At the transition-state theory on ωB97M-V//r2SCAN+rVV10 level, tetraisopropoxohafnium adsorbed on a full inhibitor layer of (dimethylamino)trimethylsilane (bound by SiMe3(NMe2) + H* → SiC3H9* + C2H7N; 2.8 per nm²), less one molecule per cell, on a-SiO2 slab with 4.1 surface OH per nm² (surface cell area 1.45 nm², p = 10 Pa) (remark: not checked against measurements; crowded by its periodic images; one patch of a glass that a learned potential made; the slab has a lower form; with estimated vibrations) shows a base-10 logarithm of the equilibrium fractional coverage of the intact adsorbate at 250 °C, without reactions of -7.1.